Simulation summary

crystal  system  method  remark  areal number density of aluminum–aluminum contacts between film and electrode [per nm²]  minimum separation between Al atoms of the film and Al atoms of the electrode [angstrom]  mean interfacial contact distance d(Al–Al) between film and electrode [angstrom]
short-circuited metal-insulator-metal stack (metal: Al(111), insulator: wurtzite Al0.86B0.14N(0001))  8 cation planes, ordered zigzag-chain alloy, strained fcc Al (film lattice), sharp single-domain model, interface the polarization arrow points at  r2SCAN+rVV10  not checked against measurements; the electrode is strained by up to 5.2%; an electrode reconstructed  9.0  2.69  2.73